First-principles data

- Zr-doped Pca21 HfO$_2$, 50% of cation sites, with (100)-layered dopants occupying adjacent cation planes in sequence, zero external stress, Hf$_{16}$Zr$_{16}$O$_{64}$ periodic cell, one domain, index 1 for the long axis and 3 for the polar axis, pointing along P relative to fluorite: LDA (remark: not checked against measurements) stiffness matrix element C11 419 GPa, stiffness matrix element C22 406 GPa, stiffness matrix element C33 387 GPa, stiffness matrix element C23 137 GPa, stiffness matrix element C13 133 GPa, stiffness matrix element C12 171 GPa
- wurtzite Al$_{0.67}$Sc$_{0.33}$N co-doped with Hf on 2.08% of cation sites and C on 2.08% of anion sites, fully relaxed, single Al$_{31}$Sc$_{16}$HfCN$_{47}$ SQS, single domain: r2SCAN (remark: not checked against measurements) stiffness matrix element C11 308 GPa, stiffness matrix element C12 150 GPa, stiffness matrix element C13 131 GPa, stiffness matrix element C33 201 GPa, stiffness matrix element C44 106 GPa
- polar orthorhombic (Pca21) Hf$_{0.5}$Zr$_{0.5}$O$_2$ with Ti on 6.25% of the cation sites, (111)-oriented film, ε = -3% (biaxial), one Hf$_{15}$Zr$_{15}$Ti$_2$O$_{64}$ special quasirandom structure, monodomain, x1 along the long cell axis, x3 along P referenced to fluorite: PBEsol (remark: not checked against measurements) stiffness matrix element C11 437 GPa, stiffness matrix element C22 402 GPa, stiffness matrix element C33 368 GPa, stiffness matrix element C23 136 GPa, stiffness matrix element C13 141 GPa, stiffness matrix element C12 188 GPa
- ZrO$_2$ (polar orthorhombic Pca2₁) doped with Sc on 6.25% of the cation sublattice and charge-balanced by vacancies on 1.56% of O sites, (111)-oriented film, ε = -1% (biaxial), one Zr$_{30}$Sc$_2$O$_{63}$ special quasirandom structure, monodomain, x1 along the long cell axis, x3 along P referenced to fluorite: LDA (remark: not checked against measurements) stiffness matrix element C11 406 GPa, stiffness matrix element C22 391 GPa, stiffness matrix element C33 381 GPa, stiffness matrix element C23 139 GPa, stiffness matrix element C13 140 GPa, stiffness matrix element C12 178 GPa
- wurtzite AlN with B on 2.08% of the cation sites, stress-free, one quasi-random Al47BN48 cell, single domain: PBEsol (remark: not checked against measurements) stiffness matrix element C11 382 GPa, stiffness matrix element C12 137 GPa, stiffness matrix element C13 108 GPa, stiffness matrix element C33 358 GPa, stiffness matrix element C44 112 GPa
- Sc-substituted wurtzite GaN (41.7% cation-site substitution), (0001) film, -2% biaxial strain, one Ga$_{28}$Sc$_{20}$N$_{48}$ SQS, single-domain: LDA (remark: not checked against measurements) stiffness matrix element C11 290 GPa, stiffness matrix element C12 159 GPa, stiffness matrix element C13 141 GPa, stiffness matrix element C33 255 GPa, stiffness matrix element C44 62 GPa
- Y-doped wurtzite AlN (16.7% of cations replaced), dopants in full columns along [0001], unstrained single-domain Al$_{40}$Y$_8$N$_{48}$ supercell: LDA (remark: not checked against measurements) stiffness matrix element C11 316 GPa, stiffness matrix element C12 150 GPa, stiffness matrix element C13 117 GPa, stiffness matrix element C33 309 GPa, stiffness matrix element C44 96 GPa
- In-substituted wurtzite AlN (16.7% cation-site substitution), (0001) film, -1% biaxial strain, one Al$_{40}$In$_8$N$_{48}$ SQS, single-domain: LDA (remark: not checked against measurements) stiffness matrix element C11 373 GPa, stiffness matrix element C12 151 GPa, stiffness matrix element C13 112 GPa, stiffness matrix element C33 381 GPa, stiffness matrix element C44 96 GPa
- In,Ta-codoped polar orthorhombic ZrO$_2$ (Pca2₁) with 12.5% In and 12.5% Ta on the cation sites, at zero stress, single quasirandom Zr$_{24}$In$_4$Ta$_4$O$_{64}$ supercell without domain walls, tensor axes: 1 long axis, 3 along P (P = 0 in fluorite): r2SCAN (remark: not checked against measurements) stiffness matrix element C11 279 GPa, stiffness matrix element C22 368 GPa, stiffness matrix element C33 360 GPa, stiffness matrix element C23 120 GPa, stiffness matrix element C13 74 GPa, stiffness matrix element C12 109 GPa
- scandium-doped wurtzite AlN (41.7% of cation sites) with dopants filling consecutive basal planes in turn, unstrained single-domain Al$_{28}$Sc$_{20}$N$_{48}$ supercell: HSE06 stiffness matrix element C11 298 GPa, stiffness matrix element C12 126 GPa, stiffness matrix element C13 130 GPa, stiffness matrix element C33 240 GPa, stiffness matrix element C44 77 GPa
- Al,Ta-codoped polar orthorhombic ZrO$_2$ (Pca2₁) with 6.25% Al and 6.25% Ta on the cation sites, (001)-oriented film, ε = 0% (biaxial), one Zr$_{28}$Al$_2$Ta$_2$O$_{64}$ special quasirandom structure, monodomain, x1 along the long cell axis, x3 along P referenced to fluorite: r²SCAN+rVV10 (remark: not checked against measurements) stiffness matrix element C11 323 GPa, stiffness matrix element C22 377 GPa, stiffness matrix element C33 382 GPa, stiffness matrix element C23 128 GPa, stiffness matrix element C13 95 GPa, stiffness matrix element C12 121 GPa
- polar orthorhombic Hf$_{0.75}$Zr$_{0.25}$O$_2$ (space group Pca2₁), at zero stress, single quasirandom Hf$_{24}$Zr$_8$O$_{64}$ supercell without domain walls, tensor axes: 1 long axis, 3 along P (P = 0 in fluorite): r²SCAN+rVV10 (remark: not checked against measurements) stiffness matrix element C11 405 GPa, stiffness matrix element C22 412 GPa, stiffness matrix element C33 400 GPa, stiffness matrix element C23 133 GPa, stiffness matrix element C13 118 GPa, stiffness matrix element C12 157 GPa
- polar orthorhombic (Pca21) HfO2 with Be on 3.12% of the cation sites and compensating vacancies on 1.56% of the O sites, (111) film at +2% biaxial strain, one quasi-random Hf31BeO63 cell, single domain, axis 1 the long one and 3 along the polarization as counted from fluorite: PBEsol (remark: not checked against measurements) stiffness matrix element C11 286 GPa, stiffness matrix element C22 357 GPa, stiffness matrix element C33 355 GPa, stiffness matrix element C23 108 GPa, stiffness matrix element C13 80 GPa, stiffness matrix element C12 103 GPa
- wz-AlN:Zn,Si with 4.17% Zn and 4.17% Si as percentages of all cation sites, fully relaxed, single Al$_{44}$Zn$_2$Si$_2$N$_{48}$ SQS, single domain: PBEsol (remark: not checked against measurements) stiffness matrix element C11 374 GPa, stiffness matrix element C12 136 GPa, stiffness matrix element C13 106 GPa, stiffness matrix element C33 357 GPa, stiffness matrix element C44 109 GPa
- ferroelectric orthorhombic (Pca2_1) Hf$_{0.5}$Zr$_{0.5}$O$_2$ with 3.12% uncompensated oxygen vacancies (per O site), (111)-oriented film, ε = -2% (biaxial), one Hf$_{16}$Zr$_{16}$O$_{62}$ special quasirandom structure, monodomain, x1 along the long cell axis, x3 along P referenced to fluorite: r2SCAN (remark: not checked against measurements) stiffness matrix element C11 413 GPa, stiffness matrix element C22 400 GPa, stiffness matrix element C33 357 GPa, stiffness matrix element C23 131 GPa, stiffness matrix element C13 128 GPa, stiffness matrix element C12 173 GPa
- polar orthorhombic (Pca21) Hf0.5Zr0.5O2 with Zn on 6.25% of the cation sites and compensating vacancies on 3.12% of the O sites, stress-free, one quasi-random Hf15Zr15Zn2O62 cell, single domain, axis 1 the long one and 3 along the polarization as counted from fluorite: HSE06 (remark: not checked against measurements) stiffness matrix element C11 330 GPa, stiffness matrix element C22 383 GPa, stiffness matrix element C33 395 GPa, stiffness matrix element C23 129 GPa, stiffness matrix element C13 100 GPa, stiffness matrix element C12 128 GPa